## LAMOX (La2Mo2O9) (No. 1)
r²SCAN results
hole band mass in a direction inclined at 6° to [001]: 3.1 mₑ
hole effective mass at 5° from the a* axis: 13 mₑ
hole eff. mass (b direction): 24 mₑ

## C12H13N3O4S (No. 2)
r2SCAN+rVV10 results
mh* (∥ a): 8.9 mₑ
hole effective mass at 2° from the normal to the ac plane: 15 mₑ

## calcium manganite (CaMnO3) (No. 182)
r2SCAN+U results
m* of holes parallel to the (001) plane: 21 mₑ
mh* along c: 2.0 mₑ

## SrAg2GeSe2S2 (C2)
r²SCAN results
hole effective mass at 12° from the normal to the ab plane: 0.31 mₑ
valence-band hole effective mass at an angle of 12° to a: 0.37 mₑ
hole eff. mass (b direction): 0.84 mₑ

## AgCd2AlS4 (No. 121)
r²SCAN results
m* of holes parallel to the (001) plane: 1.7 mₑ
mh* along c: 4.9 mₑ

## C5H5CuN6O (No. 14)
r2SCAN+rVV10 results
mh* (∥ a): 1.3 mₑ
hole eff. mass (b direction): 5.0 mₑ

## cesium hexachlorotantalate (CsTaCl6) (No. 15)
r2SCAN+rVV10 results
hole effective mass at 14° from [101]: 5.2 mₑ
hole eff. mass (b direction): 11 mₑ
hole effective mass at 14° from [10−1]: 12 mₑ

## ordered Cs0.375Rb0.5K0.125Cl (No. 166)
r2SCAN+rVV10 results
m* of holes parallel to the (001) plane: 5.2 mₑ
mh* along c: 5.6 mₑ